Simulation summary

According to DFT-PBEsol, a sheet of ordered W₀.₅Mo₀.₅Te₂ (strained +1% along both in-plane axes) has a harmonic average of the effective mass of holes over crystal directions of 0.517 m_0, an energy relative to the unstrained structure of 2.282 meV atom⁻¹ and an avg. in-plane σ2D (tension > 0) of 1.074 N/m.
At the r²SCAN+rVV10 level, TaMoN2 in P-6m2 shows a near-Fermi-level density of states (DOS, window half-width ≈ 0.2 eV) of 0.392 states/eV per atom.
At the DFT-r2SCAN level, ordered CdS₀.₅Se₀.₅ in I2₁2₁2₁, No. 24 ((001)-plane biaxial strain: +2%) shows a harmonic average of the effective mass of holes over crystal directions of 0.285 m_0, an energy relative to the unstrained structure of 2.596 meV atom⁻¹ and an average in-plane stress (tensile positive) of 0.818 GPa.
According to MACE-MPA-0 (machine-learned potential), WC-type CV ((0001)-plane biaxial strain: +2%) has an energy relative to the unstrained structure of 11.81 meV atom⁻¹ and an average in-plane stress (tensile positive) of 9.867 GPa.
According to DFT-PBEsol, Zn2Sc2AlGaO8 in Pm has a ρ_calc of 4.790 g/cm^3, a mean NN distance of 1.938 Å, a lattice parameter a of 5.622 Å, a b of 3.245 Å, a lattice parameter c of 8.667 Å and a conventional unit cell angle β of 102.5 degrees.
According to DFT (LDA), NiAgCu2 in P21/m (-3% biaxial strain in the (010) plane) (remark: doubtful) has a near-Fermi-level density of states (DOS, window half-width ≈ 0.2 eV) of 0.434 states/eV per atom.
At the HSE06@PBE level, F₅P in P6₃/mmc, No. 194 (+4.5% shear deformation between [11̄00] and [0001]) shows a calculated smallest direct gap of 10.09 eV.
At the DFT (LDA) level, InRbS₂ in I4̄2d, No. 122 (at a pressure of 1.5 GPa) shows an effective mass of electrons of 0.29 m_0.